Computed values

formula, symmetry, system, method, remark, result
Si(111) with each surface Si atom capped by one hydrogen atom, -, "reaction Si-H* + GaMe3 → Si-GaMe2* + CH4 (ligand exchange on a hydrogen-ended surface), slab area 1.15 nm² per cell", r2SCAN+rVV10, not checked against measurements, "activation barrier (from the adsorbed state) 1.11 eV; transition-state energy (relative to the separated reactants) 0.72 eV; reverse barrier (from the adsorbed products) 1.80 eV; overall barrier (largest rise from any state to a later one, desorption included) 1.11 eV"
clean copper (111) surface, -, "reaction CoCp2 → C10H9Co* + H* (by C-H scission; CoCp2 = bis(cyclopentadienyl)cobalt) at a full inhibitor layer of acetylacetone (enol) (bound by Hacac → C5H7O2* + ½ H2; 2.7 per nm²), less one molecule per cell,, 1.48 nm² surface unit cell, gas-phase pressure of 10 Pa", transition-state theory on r2SCAN+rVV10, "not checked against measurements; the inhibitors move aside, over an unknown barrier; with estimated vibrations", Arrhenius activation energy of the reaction from the adsorbed state (250 °C) 1.03 eV; log10 of the prefactor of the reaction from the adsorbed state in s⁻¹ (250 °C) 11.2; log10 of the rate constant of the reaction from the adsorbed state in s⁻¹ (250 °C) 1.3; log10 of the reverse rate constant in s⁻¹ (250 °C) 5.0; log10 of the reaction probability per collision (250 °C) -6.1
clean TiSi2(001) with the C54 structure, -, "full inhibitor layer of ethanol (bound by EtOH → C2H5O* + H*), 5.1 molecules per nm² in a 1.57 nm² surface cell", optB88-vdW//r2SCAN+rVV10, r2SCAN+rVV10 missed its lab check on layers' densities and losses; the slab has a lower form, mean reaction energy per molecule -1.89 eV; reaction energy of putting back the most weakly held molecule -1.16 eV
Ta segregated at the Σ5 (210)[001] symmetric tilt grain boundary in fcc Rh, -, "Rh-site substitution at the site of greatest compression, GB area per solute 0.81 nm²", r2SCAN, this method missed its lab check, segregation energy from a substitutional site in bulk Rh (negative if bound) -0.10 eV
WC, P-6m2, "cleavage on the (11-20) plane, WC-type structure, cut between atomic planes 1.46 Å apart, with W and C outermost on both sides", r2SCAN+rVV10 on r2SCAN geometries, not checked against measurements; r2SCAN probably overstates the clean faces' magnetism, "relaxed work of separation (both faces together, in the 1×1 cell) 8.86 J/m²; rigid work of separation (both faces together, unrelaxed) 9.98 J/m²; peak traction (in rigid separation, estimated at r2SCAN's peak opening) 72.8 GPa"
amorphous indium gallium zinc oxide with an atomic ratio of In:Ga:Zn = 2:1:2, -, "In atom (bonded to 6 O; 3.98 Å from the defect) at an O vacancy (charge 0; the missing O was bonded to 1 In, 1 Ga and 2 Zn; nearest metals Zn at 1.5 Å, Ga at 1.7 Å, In at 1.9 Å, Zn at 2.6 Å and Zn at 3.6 Å)", r2SCAN, not checked against measurements; a learned potential made the glass; with the core hole its sign may differ, initial-state In 1s binding-energy shift (relative to its element's mean in the defect-free film) -0.62 eV; initial-state In 1s binding-energy shift (relative to the same atom without the defect) -0.03 eV
5-layer stack of BN in Ab Bc Ab Ba Ac stacking, -, "atomic planes listed from the bottom, A/B/C for anions and a/b/c for cations", LDA, not checked against measurements, valence band maximum relative to the vacuum above -5.984 eV; conduction band minimum relative to the vacuum above -1.828 eV
"NH2- and NH-covered beta-phase Si3N4(0001) (6.0 and 6.0 per nm², respectively)", -, "Hf atom (in Cl4H5HfN3Ta; bonded to 3 N, and to 4 N of the surface) of the adsorbed product of the step Hf-N-H* + TaCl5 → Hf-N-TaCl4* + HCl (earlier: HfCl4 binds at N-H and loses Cl as HCl, then NH3 replaces the grafted group's Cl with NH2, releasing HCl (three times)), adsorbed at an areal density of 0.67/nm²", HSE06 ΔSCF on r2SCAN+rVV10 geometries, not checked against measurements; the product may have lower forms; less sure for a transition metal in a compound, core-level Hf 4f7/2 binding-energy shift (relative to Hf bonded to 4 Cl in gaseous HfCl4) -4.92 eV
CoCl2(10-14), -, "reaction Co(acac)* + Cl* + Hacac(g) → Co(acac)2* + HCl(g) at a top Co atom (originally bonded to 5 Cl), 1.49 nm² cell", RPBE//r2SCAN+rVV10, not checked against measurements; its electronic state is in doubt, reaction energy of the ligand's uptake 1.17 eV
"2-atom copper cluster on oxygen-covered W(110) (1/2 monolayer, three-fold hollows, 2×1)", -, "lowest-energy structure found, unreacted with the surface", r2SCAN+rVV10, this method missed its lab check, binding energy per atom against isolated adatoms (positive if bound) 0.18 eV; energy to detach one atom as an isolated adatom 0.37 eV; energy per atom relative to the bulk metal 0.77 eV; binding energy per atom against free atoms (positive if bound) 3.37 eV
Mo(cyclo[CCHCHCHCHCH])(C6H6) adsorbed on Si-terminated Mo5Si3(110), -, -, optB88-vdW//rev-vdW-DF2, the same calculation in rev-vdW-DF2 missed its lab check, "formation energy (against Mo(s), CH4(g) and H2(g)) 11.52 eV"
gaseous PtS2, -, name: platinum disulfide, PBE0-D3(BJ)//ωB97X-D3(BJ), not checked against measurements, vertical ionization energy 9.65 eV; vertical electron affinity 3.08 eV; adiabatic electron affinity 3.14 eV; anion vertical detachment energy 3.24 eV
theta-Al2O3, C2/m, "F migration by the vacancy mechanism, path: the lowest for long-range travel along one line, on O's site, paired with a vacancy of O, charge +3", PBEsol, the pair may not be bound; a rival form or path lies close; not checked against measurements, migration volume (positive if pressure raises the barrier) 1.4 Å³; slope of the migration barrier with tensile biaxial strain in the (001) plane -19 meV/%; slope of the migration barrier with tensile strain under uniaxial stress along [100] 96 meV/%
wurtzite AlN(0001) film sandwiched between two Ta(111) electrodes under short-circuit boundary conditions, -, "t_FE = 8 cation layers, Ta (bcc) strained to the FE, abrupt interfaces, single domain", TASK on r2SCAN+rVV10 geometries, the same calculation in r2SCAN+rVV10 missed its lab check; an electrode reconstructed; includes any change in the interface's bonding, change in the electron barrier on polarization switching (pointing away from the electrode minus toward it) -0.16 eV
gaseous NbI4, -, name: niobium tetraiodide, ωB97M-V without VV10//ωB97X-D3(BJ), -, dipole moment 0.00 D
"HCl/β-Ga2O3(010) adsorption system, bare surface", -, "coverage 0.73 per nm², reacted: split into Cl (on Ga) and H (on O), 1 Cl-H bond opened", rev-vdW-DF2//r2SCAN+rVV10, "not checked against measurements; the surface is metastable, as it has a lower form; other products may be lower", reactive adsorption energy from the gas (negative if exothermic) -2.74 eV
monoclinic HfO2, P21/c, "Mn on Hf's site, charge 0, spin 3/2, about C1 symmetry, nucleus: O with 1 Mn at 1.86 Å and 2 Hf at 2.08 to 2.09 Å, 1.86 Å from the atom with the most spin", HSE06, -, principal ¹⁷O hyperfine value (smallest in size) -3.55 MHz; principal ¹⁷O hyperfine value (middle in size) -7.36 MHz; principal ¹⁷O hyperfine value (largest in size) 13.7 MHz; core-polarization part of the isotropic ¹⁷O hyperfine coupling -2.93 MHz
"vacancy-compensated HfO2:Al (space group Pca21, 12.5 at.% Al on a cation basis, 3.12% of O sites empty, dopants filling neighboring cation planes ⊥ c in turn)", -, "zero stress, Hf28Al4O62 supercell, single domain, axis 1 ∥ long axis, axis 3 ∥ P (fluorite reference)", LDA, not checked against measurements, elastic constant C11 336 GPa; elastic constant C22 392 GPa; elastic constant C33 398 GPa; elastic constant C23 137 GPa; elastic constant C13 104 GPa; elastic constant C12 137 GPa
O vacancy in a sandwich of monoclinic HfO2(010) between TiN(001) electrodes, -, "in the m-HfO2 dielectric, 4.4 Å from the terminating plane of the electrode at interface 2, first shell of 4 Hf, density per area 9.4×10¹³ cm⁻²", LAK, one site in one model, number of Bader electrons that the electrode gains from the defect 0.01
"HF on bare, buckled-dimer Si0.5Ge0.5(100) with p(2×2) periodicity", -, "adsorbed as the whole molecule, 0.82 per square nanometre", RPA+rSE@PBEsol//r2SCAN+rVV10, "not checked against measurements; probably bound too strongly, as single excitations are large; one random arrangement of the alloy", adsorption energy (negative if bound) -0.35 eV
NiSi (nickel silicide), Pnma, "randomly placed Ni atoms on Si sites, 6% of Si sites, equivalent to 3.1 per 100 total lattice sites", PBEsol, "a cell changed shape, which a film might not allow", typical distance from Si to the nearest Si 2.60 Å; typical distance from Si to the nearest Ni 2.26 Å; typical distance from Ni to the nearest Ni 2.59 Å
a free-standing (001) film of 6 cation layers cut from tetragonal (P42/nmc) Hf0.5Zr0.5O2, -, "indexed on a 3.6 × 3.6 × 5.2 Å cell, Hf and Zr in alternate planes, with 1 × (O replaced by 2 Cl) on each face per 26 Å² cell", PBEsol on r2SCAN+rVV10 geometries, not checked against measurements, energy of the crystal that it was cut from relative to the bulk monoclinic (P21/c) phase 106.7 meV per cation
van der Waals stack of 4 WSe2 monolayers arranged as AbA/BcB/AbA/BcB, -, "atomic planes listed from the bottom, A/B/C for anions and a/b/c for cations", LDA, not checked against measurements, spacing between the facing atomic planes of layers 1 and 2 (from the bottom) 3.079 Å; spacing between the facing atomic planes of layers 2 and 3 (from the bottom) 3.088 Å; spacing between the facing atomic planes of layers 3 and 4 (from the bottom) 3.082 Å
"GaSe monolayer, free-standing, with one top-side Se point vacancy and one K atom", -, -, HSE06+rVV10 on r2SCAN+rVV10 geometries, not checked against measurements; may not be converged, barrier to pass through the sheet from where it lands (from above) 3.52 eV; barrier to pass through the sheet from where it lands (from below) 3.53 eV
OH-terminated amorphous SiO2 (4.1 OH nm⁻²), -, "reaction Ru(C6H6)(chd) → Ru(C6H6)* + chd (Ru(C6H6)(chd) = (benzene)(1,3-cyclohexadiene)ruthenium) at a full inhibitor layer of (dimethylamino)trimethylsilane (bound by SiMe3(NMe2) + H* → SiC3H9* + C2H7N; 2.8 per nm²), less one molecule per cell,, simulation cell cross-section 1.45 nm²", ωB97M-V//r2SCAN+rVV10, not checked against measurements; one patch of a glass that a learned potential made; the slab has a lower form, reaction energy (from the separated reactants to the separated products) 2.96 eV
the gas-phase addition MoO2Br2 + SiH4 → Mo(SiH3O)(OH)Br2, -, -, transition-state theory with Eckart tunneling on PBE0-D3(BJ)//ωB97X-D3(BJ), "not checked against measurements; needs a change of spin, so may be far slower; may be far slower at low pressure; a path in another spin may be far faster", "log10 of the rate constant in cm³ molecule⁻¹ s⁻¹ (100 °C, singlet path, high-pressure limit) -34.8; log10 of the rate constant in cm³ molecule⁻¹ s⁻¹ (200 °C, singlet path, high-pressure limit) -30.5; log10 of the rate constant in cm³ molecule⁻¹ s⁻¹ (300 °C, singlet path, high-pressure limit) -27.5; log10 of the rate constant in cm³ molecule⁻¹ s⁻¹ (400 °C, singlet path, high-pressure limit) -25.4"
orthorhombic Pca2_1 ZrO2 with Al and Y on 6.25% and 6.25% of the cation sites and compensating V_O on 3.12% of the O sites, -, "unstressed, disorder represented by a single Zr28Al2Y2O62 quasirandom cell", PBEsol, not checked against measurements; a more distorted form of the stress-free polar phase is lower, Hill bulk modulus 184 GPa; Hill shear modulus 81 GPa
gas-phase dissociation MoMe2 → MoMe + CH3, -, -, PBE0-D3(BJ)//ωB97X-D3(BJ), not checked against measurements, bond dissociation energy at 0 K 2.28 eV
gaseous GaCl(OH)2⁻, -, "doublet, anion of: chlorodihydroxogallium", ωB97X-D3(BJ), -, Hirshfeld charge on the Ga atom 0.18 e; Hirshfeld charge on the Cl atom -0.43 e; least positive Hirshfeld charge on one hydroxo ligand -0.38 e; most positive Hirshfeld charge on one hydroxo ligand -0.37 e; Hirshfeld spin population on the Ga atom 0.73; Hirshfeld spin population on the Cl atom 0.10
N-for-O substitution in amorphous Ga-Zn oxide with 2 Ga to every 1 Zn, -, "O site, d(Ga–O) = 1.89, 1.93, 1.96 Å in the defect-free cell, E_F = E_CBM, chemical potentials from ½N2 and ½O2", HSE06 (relaxed in HSE06), "a learned potential made the glass; not checked against measurements, and a related check on crystals missed; one site in one model; includes a lasting rearrangement of the glass", formation energy (charge +1) 5.94 eV; formation energy (charge -1) 2.95 eV
gas-phase dissociative ionization e⁻ + Ti(OiPr) → Ti⁺ + OiPr + 2 e⁻, -, -, ωB97M-V//ωB97X-D3(BJ), "not checked against measurements; unsure, as CCSD(T) disagrees; a ground state's spin is unsure", thermochemical threshold energy at 0 K 10.47 eV
rutile TiO2, -, "oxygen vacancy (VO), charge 0, spin 1, about C1 symmetry, nucleus: Ti with 6 O at 2.00 to 2.03 Å, with the most spin", HSE06, not checked against measurements, quadrupole coupling eQVzz/h of ⁴⁷Ti 36.3 MHz; field-gradient asymmetry η 0.05